Calculations on SrRhPdSi2 in No. 119 with r²SCAN yield a Pd–Si nearest-neighbor distance of 2.44 Å, a Rh–Si nearest-neighbor distance of 2.44 Å and a Sr–Si nearest-neighbor distance of 3.25 Å.
Calculations on TbCu4Ag in No. 216 with r²SCAN yield a density of electronic states at ε_F of 0.54 per eV per atom.
With r²SCAN, we obtain for Nb12RuIn3 in Pmmm an In 5p orbital occupancy per atom of 2.3 and a mean energy of the filled indium 5p states measured from the Fermi level of -2.65 eV.
With r²SCAN, we obtain for LaRhPdGe2 in No. 129 a principal EFG component V_zz at the La site of 4.06 ×10²¹ V/m², an electric field gradient asymmetry η at the lanthanum nucleus of 0.00, an abs(C_Q) for La of 20.2 MHz, a highest ν_NQR(La) of 4.33 MHz, a principal EFG component V_zz at the Rh site of -0.87 ×10²¹ V/m² and an electric field gradient asymmetry η at the rhodium nucleus of 0.00.
With r2SCAN+U, we obtain for NiGe(BO3)2 in No. 148 a Ni 3d orbital occupancy per atom of 8.2, a centroid of the occupied Ni 3d PDOS (E_VBM = 0) of -2.18 eV, a Ge 4s orbital occupancy per atom of 0.6, a centroid of the occupied Ge 4s PDOS (E_VBM = 0) of -8.75 eV, a Ge 4p orbital occupancy per atom of 1.0 and a centroid of the occupied Ge 4p PDOS (E_VBM = 0) of -5.71 eV.
With r2SCAN+rVV10, we obtain for C24H24Cl6Sb in No. 2 an average Bader charge of C of -0.02 e, an average Bader charge of Sb of 2.38 e, an average Bader charge of H of 0.06 e and an average Bader charge of Cl of -0.54 e.
Calculations on CaPdF4 in P21/c with r²SCAN yield a density-of-states mass of conduction electrons of 12 mₑ, an effective density of states at the conduction band edge at 300 K of 1.1e+21 per cm³, a CB1–CB2 separation within the CBM spin channel of 0.14 eV, an effective mass (holes) of 6.1 mₑ, a m*_DOS,h of 6.9 mₑ and an effective density of states at the valence band edge at 300 K of 4.6e+20 per cm³.
With r²SCAN, we obtain for hexagonal yttrium disilicide a reflectance at 450 nm of 65 %, a reflectance at 550 nm of 69 %, a reflectance at 633 nm of 71 % and a reflectance at 650 nm of 71 %.
With r2SCAN+rVV10, we obtain for NiAuBi4 in C2/c an average Bader charge of Ni of -0.26 e, an average Bader charge of Au of -0.66 e and an average Bader charge of Bi of 0.23 e.
Calculations on Li3Pa3USe8 in No. 166 with r²SCAN yield a local magnetic moment on Pa of 1.27 μ_B and a local magnetic moment on U of 2.52 μ_B.
With r²SCAN, we obtain for Tb2Ni2Sn in No. 127 an average Bader charge of Tb of 1.42 e, an average Bader charge of Ni of -1.00 e and an average Bader charge of Sn of -0.84 e.
With r2SCAN+rVV10, we obtain for RbAgHgCl5 in No. 15 a DOS at the Fermi level (SOC included) of 0.07 per eV per atom.